Simulation summary

We ran r2SCAN meta-GGA on Cu at the Σ7 (321)[-111] symmetric tilt grain boundary in fcc Ir (substituting for Ir 3.5 Å from the boundary plane, one solute atom per 0.83 nm²) (remark: this method missed its lab check) and found that its segregation energy relative to a substitutional site in bulk Ir (negative = favorable segregation) is -0.16 eV.
We ran GGA-PBEsol on S at the coincidence interface of Ir(111) with Ti-terminated TiN(111) (one solute atom per 1.02 nm², matched at 16:13 surface cells, rotated by 13.9°, TiN strained by 0.8% and 0.8%) (remark: not checked against measurements; an idealized interface, with no sites tried inside the TiN) and found that its segregation energy at the most stable site, relative to a substitutional site in bulk Ir (negative = favorable segregation) is -1.01 eV.
When Th at the Ir/TaN coincidence phase boundary, (111) plane of Ir against the N-terminated (0001) plane of WC-type TaN (interfacial solute density of one atom per 1.02 nm², 16:13 surface cells in coincidence at 13.9°, TaN side strained by 2.7% and 2.7%) is calculated with GGA-PBEsol (remark: not checked against measurements; an idealized interface, with no sites tried inside the TaN), the segregation energy at the most stable site, relative to a substitutional site in bulk Ir (negative = favorable segregation) is -5.08 eV.
When Si impurity at the coincidence-matched Ir(111)/bilayer-graphene heterointerface (substituting on the most compressed Ir site, one solute atom per 0.83 nm², matched at 13:16 surface cells, rotated by 13.9°, graphene strained by -0.5% and -0.5%) is calculated with r2SCAN+rVV10 (remark: not checked against measurements; an idealized interface, with no sites tried inside the graphene), the segregation energy relative to a substitutional site in bulk Ir (negative = favorable segregation) is -0.35 eV.
We ran r2SCAN meta-GGA on Cu at the coincidence interface of Ir(111) with β-Si3N4(0001) (substituting on the most open Ir site, one solute atom per 1.60 nm², matched at 25:3 surface cells, rotated by 30°, Si3N4 strained by 3.2% and 3.2%) (remark: not checked against measurements; an idealized interface, with no sites tried inside the Si3N4) and found that its segregation energy relative to a substitutional site in bulk Ir (negative = favorable segregation) is -0.70 eV.
We ran GGA-PBEsol on Co at the coincidence interface of Ir(111) with O-terminated α-quartz SiO2(0001) (one solute atom per 0.83 nm², matched at 13:4 surface cells, rotated by 13.9°, SiO2 strained by -0.4% and -0.4%) (remark: not checked against measurements; an idealized interface, with no sites tried inside the SiO2; the partner has distorted) and found that its segregation energy at the most stable site, relative to a substitutional site in bulk Ir (negative = favorable segregation) is -0.18 eV.
When the Ir(111)/Si-terminated 3C-SiC(111) coincidence interface containing Cl (substitution at the most open Ir site, coverage one solute per 0.77 nm², 4 and 3 surface cells matched, relative rotation 30°, SiC strained 1.9% and 1.9%) is calculated with r2SCAN meta-GGA (remark: not checked against measurements; an idealized interface, with no sites tried inside the SiC), the segregation energy relative to a substitutional site in bulk Ir (negative = favorable segregation) is -1.48 eV.
We ran GGA-PBEsol on interfacial Cl at coincident Ir(111)/w-AlN(000-1) (N-terminated) (interfacial solute density of one atom per 0.77 nm², 4:3 surface cells in coincidence at 30°, AlN side strained by 1% and 1%) (remark: not checked against measurements; an idealized interface, with no sites tried inside the AlN) and found that its segregation energy at the most stable site, relative to a substitutional site in bulk Ir (negative = favorable segregation) is -2.90 eV.